DFT results

crystal & symmetry & system & functional & remark & result & lab value \\
\hline
Na3BiZn2O6 & C2/m & - & hybrid DFT (HSE06) & - & formation energy -1.40 eV atom⁻¹ & - \\
LuPO4 & Cmcm & - & DFT (r2SCAN) & - & density ρ 5.79 g/cm3; cohesive energy per atom 6.34 eV atom⁻¹ & LuPO4 (I41/amd): density 6.53 g/cm³ \\
NaBaPdH3 & P6_3/mmc & - & GW (G0W0@r²SCAN) & - & calculated E_gap 2.66 eV & - \\
Ti2TcAl & Fm-3m & - & PBEsol, at 300 K with vibrations & - & atomic volume at room temperature with phonon contributions (PBEsol) 15.17 A^3/atom & - \\
Y2SnSbTe2 & P-4m2 & - & phonons alone in r²SCAN, at 300 K & - & r2SCAN electron mean free path at room temperature 6.2 nm & - \\
BePdS2 & P42/mmc & temperature: 300, bands: hse06, carriers: holes, doping: 19 & r²SCAN's bands fitted to HSE06's (with spin-orbit coupling) & - & bandgap of the input band structure (HSE06 with SOC) 1.70 eV & - \\
Ge2ClF3 & P-3m1 & - & r²SCAN+rVV10 & - & formation energy -1.85 eV atom⁻¹ & - \\
CrB-type HfAl & Cmcm & - & BEEF-vdW & - & net magnetization 0.00 μB per atom & - \\
MgCd & Pm-3m & - & r²SCAN+rVV10 & - & density ρ 5.50 g/cm3; energy above the lowest-energy combination of other phases 19 meV/atom; cohesive energy per atom 1.65 eV atom⁻¹; DOS at EF 0.31 per eV per atom & - \\
CuGeSiP3 & Cc & - & r²SCAN+rVV10, averaged at 300 K & - & ⟨mh*⟩ 0.34 mₑ & - \\
CsTiBO4 & Imm2 & - & DFT (r2SCAN) & - & density ρ 3.98 g/cm3; energy above the lowest-energy combination of other phases 60 meV/atom; cohesive energy per atom 6.06 eV atom⁻¹ & - \\
LuOBr & P4/nmm & - & optB86b-vdW & - & net magnetization 0.00 μB per atom & - \\
Rb6CdBr8F32 & P422 & - & r²SCAN+rVV10 & - & density ρ 3.66 g/cm3; cohesive energy per atom 2.66 eV atom⁻¹ & - \\
ScTiAl3C4 & P63mc & - & DFT (r2SCAN) & - & B0 187 GPa & - \\
LiMgIn2 & Pmm2 & - & DFT (r2SCAN) & - & net magnetization 0.00 μB per atom & - \\
Sr2MgO2Cl2 & I4/mmm & - & r²SCAN+rVV10 & - & net magnetization 0.00 μB per atom & - \\
KBa4Nb3S12 & P-1 & - & DFT (r2SCAN) & - & B0 21 GPa & - \\
CoSn-type NiIn & - & - & DFT (r2SCAN) & - & atomic volume 17.0 A^3/atom & - \\
Ba2PI & P-3m1 & - & r²SCAN+rVV10 & - & calculated smallest direct band-gap energy Eg,dir 1.60 eV & - \\
MgNiIn2 & Cmcm & - & DFT (r2SCAN) & - & mean absorption cross section per unit volume of a small sphere in water at wavelengths from 700 to 1350 nm 5.5 μm² per μm³; mean absorption cross section per unit volume of a small sphere in water at wavelengths from 400 to 700 nm 11.6 μm² per μm³ & - \\
Cs3Sn2Br9 & P3m1 & gap: HSE06, wavelength: 589, thickness: 50 & r²SCAN with independent particles and HSE06's gap, at long wavelengths & - & static refractive index in the independent-particle approximation 2.12; Δn(ω→0) in the IPA 0.037 & - \\
SrLaCu2Sb2 & P-3m1 & - & anisotropic Eliashberg theory in PBEsol & - & Tc (aniso. Eliashberg) 0.0 K & - \\
RaSrSi & Pnma & gap: own, wavelength: 589, thickness: 500 & r²SCAN with independent particles and LAK's gap & - & ion-clamped dielectric constant within the independent-particle approximation (IPA) 15.11 & - \\
Na2Be3Al2F14 & P2_1 & - & r²SCAN+rVV10 & without LO-TO splitting & highest Γ-point phonon frequency 949 cm-1 & - \\
IBr5Cl4 & I4 & - & rev-vdW-DF2 & - & formation energy -0.01 eV atom⁻¹ & - \\
KBeBr3 & Immm & - & r²SCAN+rVV10 & without LO-TO splitting & highest Γ-point phonon frequency 573 cm-1 & - \\
Li5MgAlSn & R3m & - & DFT (r2SCAN) & - & calculated E_gap 0.00 eV & - \\
KP2N3F2 & Pmn2_1 & gap: G0W0 & the Bethe-Salpeter equation (on r²SCAN's bands) & - & Eb^BSE (lowest singlet exciton) 1.332 eV; energy offset ΔE of the lowest optically bright exciton from the lowest singlet state 166 meV; energy of the first non-dark singlet exciton relative to the lowest singlet 160 meV; total oscillator strength density of the lowest-lying bright exciton 0.19 per nm³; oscillator strength f of the lowest-energy bright exciton, maximized over light polarization 0.6 per nm³; energy of the lowest singlet exciton relative to the lowest triplet 249.4 meV & - \\
Li2MgSnTe4 & I-42m & - & DFT (r2SCAN) & - & formation energy -0.79 eV atom⁻¹ & - \\
K3Ga8Sn & I-4m2 & - & DFT (r2SCAN) & - & calculated E_gap 0.00 eV & - \\
CaInF3 & R3m & - & DFT (r2SCAN) & - & hydrostatic piezoelectric charge coefficient 27.3 pC/N; lowest principal piezoelectric d coefficient (E ∥ polar axis) -14.3 pC/N; largest shear component of the piezoelectric tensor dij 61.1 pC/N; k²_max (thickness-shear mode) 31.5 % & - \\
Lu3(BO3)(CO3)3 & R-3c & - & r²SCAN, of the electrons alone, at long wavelengths & - & refr. index 1.697; birefringence magnitude 0.126 & - \\